Computed values

With r2SCAN+rVV10//rev-vdW-DF2, we obtain for the Ru(CH2CHCHCH2)(CO)3* + O* → Ru(CH2CHCHCH)(CO)3* + OH* step on the (0001) surface of Ru (remark: the same calculation in rev-vdW-DF2 missed its lab check; a much lower path may exist) a reaction barrier referenced to the separately adsorbed reactants of 2.83 eV.
With r2SCAN+rVV10//rev-vdW-DF2, we obtain for the elementary step HBr(ads) + O(ads) → OH(ads) + Br(ads) on Mo(110) (remark: the same calculation in rev-vdW-DF2 missed its lab check) a reaction barrier referenced to the separately adsorbed reactants of 0.01 eV.